{"compound": "MnCoRh4Ga2", "space_group": "P4/mmm, #123", "method": "r2SCAN", "average volume per atom [Å^3/atom]": 13}
{"compound": "TiTa3Cr8", "space_group": "R3m, #160", "method": "r2SCAN", "Ti 3d projected DOS at the Fermi level (states/eV per Ti atom)": 0.45, "Ta 5d projected DOS at the Fermi level (states/eV per Ta atom)": 0.39, "Cr 3d projected DOS at the Fermi level (states/eV per Cr atom)": 0.68}
{"compound": "NiIrPt", "space_group": "P4/nmm, #129", "method": "r2SCAN", "computed fundamental gap including spin–orbit effects [eV]": 0.00}
{"compound": "Ti2Ni2Ga", "space_group": "P4/mbm", "method": "r2SCAN", "Ti 3d projected DOS at the Fermi level (states/eV per Ti atom)": 0.69, "Ni 3d projected DOS at the Fermi level (states/eV per Ni atom)": 0.30, "Ga 4s projected DOS at the Fermi level (states/eV per Ga atom)": 0.016, "Ga 4p projected DOS at the Fermi level (states/eV per Ga atom)": 0.24}
{"compound": "SrPdO3", "space_group": "P6_3mc, #186", "method": "HSE06", "computed Eg [eV]": 3.3}
{"compound": "V3Mo2Mn", "space_group": "Cmmm, #65", "method": "r2SCAN", "computed Eg [eV]": 0.0}
{"compound": "Ba2Ca2As2O", "space_group": "I4/mmm, #139", "method": "r2SCAN+rVV10", "modulus of rigidity [GPa]": 34.3, "modulus of elasticity [GPa]": 84.2, "Poisson's ratio": 0.23, "density [g cm⁻³]": 4.65, "bulk modulus (K) [GPa]": 51.1, "universal anisotropy": 0.55}
{"compound": "Rb3CePu2Se6", "space_group": "C2/m, #12", "method": "r2SCAN+rVV10", "shortest Pu–Se distance [Å]": 2.95, "shortest Ce–Se distance [Å]": 2.99, "shortest Rb–Se distance [Å]": 3.41}
{"compound": "LaAu5", "space_group": "P6/mmm, #191", "method": "r2SCAN", "electronic DOS at the Fermi energy [per eV per atom]": 0.42}
{"compound": "C2H5N3NaO4PS", "space_group": "P-1, #2", "method": "r2SCAN+rVV10", "C11 [GPa]": 37.7, "C12 [GPa]": 21.6, "C13 [GPa]": 16.3, "C22 [GPa]": 38.5, "C23 [GPa]": 21.6, "C33 [GPa]": 42.6}
{"compound": "V2RuIr", "space_group": "Cmcm, #63", "method": "r2SCAN", "Bader volume averaged over V sites [Å³]": 9.1, "Bader volume averaged over Ru sites [Å³]": 16.6, "Bader volume averaged over Ir sites [Å³]": 19.5}
{"compound": "La2Mg", "space_group": "I4/mmm, #139", "method": "r2SCAN", "Bader partial charge averaged over La sites [e]": 0.35, "Bader partial charge averaged over Mg sites [e]": -0.69}
{"compound": "Cu4Au4Ga", "space_group": "I4/mmm, #139", "method": "r2SCAN", "K0 [GPa]": 147}
{"compound": "SrBi4Fe5O15", "space_group": "P1, #1", "method": "r2SCAN+U", "electron DOS mass mde [m₀]": 1.7, "effective density of states for electrons at T = 300 K [cm^-3]": 5.6e+19, "energy of the next same-spin conduction band above the lowest conduction band [eV]": 2.47, "exchange splitting between the conduction band minima of the two spin channels [eV]": 1.87, "effective mass of a hole (m*h) [m₀]": 3.5, "density of states effective mass of holes [m₀]": 2.3}
{"compound": "C5H9Cl4FeN2", "space_group": "P2_1, #4", "method": "r2SCAN+rVV10", "energy above the convex hull [meV per atom]": 176, "cohesive energy [eV atom⁻¹]": 4.19, "density [g cm⁻³]": 1.79}
{"compound": "Ca2Al(OH)6I·2H2O", "space_group": "P1, #1", "method": "r2SCAN with spin–orbit coupling", "SOC-induced valence-band spin splitting [meV]": 21, "spin-splitting parameter α of the valence band [eV Å]": 0.11, "conduction-band spin splitting Δc [meV]": 0.00}